Compound; Space group; Functional; Result
TbAlB₄ (terbium aluminum boride); Cmmm; r2SCAN; "phonon-limited resistivity at 300 K along the best direction in r2SCAN 6.39 μΩ cm; ratio of the highest to the lowest resistivity by direction in r2SCAN 3.19; phonon-limited resistivity at 77 K by Ziman's formula in r2SCAN 0.65 μΩ cm; rise of the phonon-limited resistivity with temperature at 300 K 0.535 % per K; Drude lifetime of the electrons at 300 K in r2SCAN 23.6 fs; plasma energy in r2SCAN 4.30 eV"
LiHf3AlC4; R3m; r2SCAN; "phonon-limited resistivity at 300 K along the best direction in r2SCAN 48.89 μΩ cm; ratio of the highest to the lowest resistivity by direction in r2SCAN 2.32; phonon-limited resistivity at 77 K by Ziman's formula in r2SCAN 4.86 μΩ cm; rise of the phonon-limited resistivity with temperature at 300 K 0.483 % per K; Drude lifetime of the electrons at 300 K in r2SCAN 14.7 fs; plasma energy in r2SCAN 2.35 eV"
Sc₄ON₃; Pm-3m; r2SCAN; "phonon-limited resistivity at 300 K along the best direction in r2SCAN 12.09 μΩ cm; ratio of the highest to the lowest resistivity by direction in r2SCAN 1.00; phonon-limited resistivity at 77 K by Ziman's formula in r2SCAN 0.29 μΩ cm; rise of the phonon-limited resistivity with temperature at 300 K in r2SCAN 0.530 % per K; Drude lifetime of the electrons at 300 K in r2SCAN 19.6 fs; plasma energy in r2SCAN 4.54 eV"
VB3; R-3m; r2SCAN; "phonon-limited resistivity at 300 K along the best direction in r2SCAN 35.69 μΩ cm; ratio of the highest to the lowest resistivity by direction in r2SCAN 1.00; phonon-limited resistivity at 77 K by Ziman's formula in r2SCAN 1.56 μΩ cm; rise of the phonon-limited resistivity with temperature at 300 K in r2SCAN 0.504 % per K; Drude lifetime of the electrons at 300 K in r2SCAN 10.1 fs; plasma energy in r2SCAN 3.69 eV"
Li₂BC₅; Cmcm; r2SCAN; "phonon-limited resistivity at 300 K along the best direction in r2SCAN 4.21 μΩ cm; ratio of the highest to the lowest resistivity by direction in r2SCAN 4.01; phonon-limited resistivity at 77 K by Ziman's formula in r2SCAN 0.18 μΩ cm; rise of the phonon-limited resistivity with temperature at 300 K 0.669 % per K; Drude lifetime of the electrons at 300 K in r2SCAN 36.3 fs; plasma energy in r2SCAN 4.89 eV"
Ti₈N₇ (titanium nitride); Fm-3m; r2SCAN; "phonon-limited resistivity at 300 K along the best direction in r2SCAN 51.16 μΩ cm; ratio of the highest to the lowest resistivity by direction in r2SCAN 1.00; phonon-limited resistivity at 77 K by Ziman's formula in r2SCAN 3.53 μΩ cm; rise of the phonon-limited resistivity with temperature at 300 K in r2SCAN 0.449 % per K; Drude lifetime of the electrons at 300 K in r2SCAN 5.4 fs; plasma energy in r2SCAN 4.23 eV"
Sr-Co-Al compound SrCo₂Al₉; P6/mmm; r2SCAN; "phonon-limited resistivity at 300 K along the best direction in r2SCAN 8.05 μΩ cm; ratio of the highest to the lowest resistivity by direction in r2SCAN 2.02; phonon-limited resistivity at 77 K by Ziman's formula in r2SCAN 1.31 μΩ cm; rise of the phonon-limited resistivity with temperature at 300 K in r2SCAN 0.398 % per K; Drude lifetime of the electrons at 300 K in r2SCAN 36.3 fs; plasma energy in r2SCAN 3.33 eV"
Sr-Cu-Au-Zn compound SrCu₈Au₄Zn; I4/mcm; r2SCAN; "phonon-limited resistivity at 300 K along the best direction in r2SCAN 9.24 μΩ cm; ratio of the highest to the lowest resistivity by direction in r2SCAN 1.22; phonon-limited resistivity at 77 K by Ziman's formula in r2SCAN 1.89 μΩ cm; rise of the phonon-limited resistivity with temperature at 300 K in r2SCAN 0.350 % per K; Drude lifetime of the electrons at 300 K in r2SCAN 19.8 fs; plasma energy in r2SCAN 5.02 eV"
Ta9W; Cmmm; r2SCAN; "phonon-limited resistivity at 300 K along the best direction in r2SCAN 14.53 μΩ cm; ratio of the highest to the lowest resistivity by direction in r2SCAN 1.65; phonon-limited resistivity at 77 K by Ziman's formula in r2SCAN 3.34 μΩ cm; rise of the phonon-limited resistivity with temperature at 300 K in r2SCAN 0.350 % per K; Drude lifetime of the electrons at 300 K in r2SCAN 4.8 fs; plasma energy in r2SCAN 7.53 eV"
Dy-Mg-Ga compound DyMgGa; P-62m; r2SCAN; "phonon-limited resistivity at 300 K along the best direction in r2SCAN 31.27 μΩ cm; ratio of the highest to the lowest resistivity by direction in r2SCAN 2.58; phonon-limited resistivity at 77 K by Ziman's formula in r2SCAN 9.67 μΩ cm; rise of the phonon-limited resistivity with temperature at 300 K in r2SCAN 0.353 % per K; Drude lifetime of the electrons at 300 K in r2SCAN 40.1 fs; plasma energy in r2SCAN 1.52 eV"
Mg-Ag-Al compound MgAgAl; Cmcm; r2SCAN; "phonon-limited resistivity at 300 K along the best direction in r2SCAN 13.79 μΩ cm; ratio of the highest to the lowest resistivity by direction in r2SCAN 1.18; phonon-limited resistivity at 77 K by Ziman's formula in r2SCAN 2.27 μΩ cm; rise of the phonon-limited resistivity with temperature at 300 K 0.369 % per K; Drude lifetime of the electrons at 300 K in r2SCAN 15.8 fs; plasma energy in r2SCAN 4.56 eV"
Ni3PtZn4; Pmmm; r2SCAN; "phonon-limited resistivity at 300 K along the best direction in r2SCAN 2.88 μΩ cm; ratio of the highest to the lowest resistivity by direction in r2SCAN 2.05; phonon-limited resistivity at 77 K by Ziman's formula in r2SCAN 0.73 μΩ cm; rise of the phonon-limited resistivity with temperature at 300 K in r2SCAN 0.357 % per K; Drude lifetime of the electrons at 300 K 29.1 fs; plasma energy in r2SCAN 6.22 eV"